Simulation summary

Task: estimate the r2SCAN+rVV10 with HSE06 band edges result for Pnma CuSbS2(001) contacted by P-3m1 TiSe2(0001) (remark: this method failed a lab check: a barrier's change between two metals on one substrate).
Answer: φ_Bn 0.949 eV and φ_Bp 0.691 eV

Task: estimate the r2SCAN+rVV10 with HSE06 band edges result for Fm-3m BaS(100) contacted by Pm-3m SrMg(110) (remark: this method failed a lab check: a barrier's change between two metals on one substrate).
Answer: φ_Bn 0.171 eV and φ_Bp 2.89 eV

Task: estimate the r2SCAN+rVV10 with HSE06 band edges result for Pnma Ni2Si(001) on P-3m1 SnSe2(0001) (remark: this method failed a lab check: a barrier's change between two metals on one substrate).
Answer: φ_Bn 0.298 eV and φ_Bp 0.971 eV

Q: What does r2SCAN with HSE06 band edges give for Cu on CdZnTe2(110) (remark: this method failed a lab check: a barrier's change between two contacts on one III–V crystal; this method failed a lab check: a barrier's change between two nitrides or other such compounds on Si or Ge)?
A: The φ_Bn is 0.495 eV and the φ_Bp is 0.981 eV.

Task: estimate the r2SCAN+rVV10 with HSE06 band edges result for F-43m YNiSb(100) contacted by Fm-3m TiN(100) (remark: this method failed a lab check: a barrier's change between two metals on one substrate).
Answer: φ_Bn 0.164 eV and φ_Bp 0.237 eV

Task: estimate the r2SCAN+rVV10 with HSE06 band edges result for Im-3m Li(110) on Fd-3m MgAl2O4(110) (remark: this method failed a lab check: a barrier's change between two metals on one substrate).
Answer: φ_Bn 2.21 eV and φ_Bp 5.06 eV

Task: estimate the r2SCAN+rVV10 with HSE06 band edges result for I-42d CdSnP2(110) contacted by Fm-3m Cu(110), coincidence cell 2 (remark: this method failed a lab check: a barrier's change between two metals on one substrate).
Answer: φ_Bn 0.354 eV and φ_Bp 0.845 eV

Q: What does r2SCAN+rVV10 with HSE06 band edges give for R-3m KNdTe2(0001) contacted by Fm-3m Pb(111) (remark: this method failed a lab check: a barrier's change between two metals on one substrate; 4f levels left out)?
A: The φ_Bn is 1.70 eV and the φ_Bp is -0.112 eV.

Q: What does r2SCAN with HSE06 band edges give for the Li/CdS(0001) interface (remark: this method failed a lab check: a barrier's change between two contacts on one III–V crystal; this method failed a lab check: a barrier's change between two nitrides or other such compounds on Si or Ge)?
A: The φ_Bn is -0.292 eV and the φ_Bp is 2.45 eV.

Task: estimate the r2SCAN+rVV10 with HSE06 band edges result for P-43m Cu3TaS4(100) contacted by Fm-3m Cu(100), coincidence cell 2 (remark: this method failed a lab check: a barrier's change between two metals on one substrate).
Answer: φ_Bn 0.837 eV and φ_Bp 2.01 eV

Q: What does r2SCAN+rVV10 with HSE06 band edges give for the Al(111)/1L SnSe2 contact (remark: the sheet didn't stay whole; this method failed a lab check: a barrier's change between two contacts, against spectra)?
A: The φ_Bn is 0.560 eV and the φ_Bp is 0.875 eV.

Task: estimate the r2SCAN+rVV10 with HSE06 band edges result for C2/m NbAs2(001) on Ia-3 Mg3P2(110) (remark: this method failed a lab check: a barrier's change between two metals on one substrate).
Answer: φ_Bn 0.441 eV and φ_Bp 1.79 eV

Q: What does r2SCAN+rVV10 with HSE06 band edges give for Pnma LaScO3(001) contacted by Immm Nb3B4(001) (remark: this method failed a lab check: a barrier's change between two metals on one substrate)?
A: The φ_Bn is 1.65 eV and the φ_Bp is 4.19 eV.

Q: What does r2SCAN+rVV10 with HSE06 band edges give for the Na2O(111)/Cd(0001) interface?
A: The φ_Bn is 1.77 eV.

Task: estimate the r2SCAN+rVV10 with HSE06 band edges result for Pnma Sb2Se3(100) contacted by P6/mmm YSi2(10-10) (remark: this method failed a lab check: a barrier's change between two metals on one substrate).
Answer: φ_Bn 0.143 eV and φ_Bp 1.20 eV

Q: What does r2SCAN with HSE06 band edges give for NbC on AlSb(001) (remark: this method failed a lab check: a barrier's change between two contacts on one III–V crystal; this method failed a lab check: a barrier's change between two nitrides or other such compounds on Si or Ge)?
A: The φ_Bn is 0.808 eV and the φ_Bp is 0.763 eV.

Q: What does r2SCAN+rVV10 with HSE06 band edges give for I-42d CuGaTe2(103) contacted by Fm-3m Rh(100) (remark: this method failed a lab check: a barrier's change between two metals on one substrate)?
A: The φ_Bn is 1.04 eV and the φ_Bp is 0.156 eV.

Task: estimate the r2SCAN+rVV10 with HSE06 band edges result for Fm-3m Rh(110) on I-4 BAsO4(100) (remark: this method failed a lab check: a barrier's change between two metals on one substrate).
Answer: φ_Bn 2.45 eV and φ_Bp 4.29 eV

Q: What does r2SCAN+rVV10 with HSE06 band edges give for I4/mcm W5Si3(100) on R-3c Fe2O3(10-11) (remark: this method failed a lab check: a barrier's change between two metals on one substrate)?
A: The φ_Bn is 1.15 eV and the φ_Bp is 2.30 eV.

Q: What does r2SCAN+rVV10 with HSE06 band edges give for Amm2 BaTiO3(010) contacted by Pm-3m SrTl(110) (remark: this method failed a lab check: a barrier's change between two metals on one substrate)?
A: The φ_Bn is 0.132 eV and the φ_Bp is 3.38 eV.

Q: What does r2SCAN+rVV10 with HSE06 band edges give for P-3m1 Mg3Nb6O11(11-20) contacted by Pm-3n W(110) (remark: this method failed a lab check: a barrier's change between two metals on one substrate)?
A: The φ_Bn is 0.462 eV and the φ_Bp is 0.720 eV.

Task: estimate the r2SCAN+rVV10 with HSE06 band edges result for the Pb(111)/1L WSi2N4 contact (remark: this method failed a lab check: a barrier's change between two contacts, against spectra).
Answer: φ_Bn 0.648 eV and φ_Bp 2.05 eV

Task: estimate the r2SCAN+rVV10 with HSE06 band edges result for P4/mbm YB4(100) on F-43m SiGe(110) (remark: this method failed a lab check: a barrier's change between two metals on one substrate).
Answer: φ_Bn 0.747 eV and φ_Bp 0.261 eV

Task: estimate the r2SCAN+rVV10 with HSE06 band edges result for R-3c Fe2O3(01-12) contacted by Pnma Co2Si(001) (remark: this method failed a lab check: a barrier's change between two metals on one substrate).
Answer: φ_Bn 1.13 eV and φ_Bp 2.32 eV